Crystal	Symmetry	Theory	Result
Tl2UI2Br4	C2/m	r²SCAN+U	main component Vzz of the EFG tensor at Br 5.12 ×10²¹ V/m²; asymmetry parameter of the electric field gradient at Br 0.15; abs(CQ) for Br 38.2 MHz; max. NQR freq. (Br) 19.2 MHz
ScAu4In	C2/m	r2SCAN meta-GGA	bulk modulus B0 116 GPa